First-principles data

| formula | system | theory | remark | mean energy of the lowest majority-spin Ti d level in the conduction band (above the valence band edge) [eV] | bottom of the lowest majority-spin Ti d level in the conduction band (above the valence band edge) [eV] | top of the lowest majority-spin Ti d level in the conduction band (above the valence band edge) [eV] | filling of the lowest majority-spin Ti d level in the conduction band [%] | share on Ti of the lowest majority-spin Ti d level in the conduction band [%] |
|---|---|---|---|---|---|---|---|---|
| Ti-doped Zn2SnO4 (P4122) with 3.12% of the Zn sites substituted (7.7×10²⁰ cm⁻³) | neutral dopant in a periodic supercell, site coordinated by 6 O, undoped r2SCAN lattice parameters, without SOC | LAK on r2SCAN geometries | not checked against measurements | 2.75 | 2.72 | 2.76 | 100 | 84 |